DFT results

Q: What does SCAN give for substitutional lead on the tin site in D019 SnTi3 (1/6 substitution) (remark: doubtful: it includes the strain energy of another functional's geometry)?
A: The substitutional energy is 0.7 eV.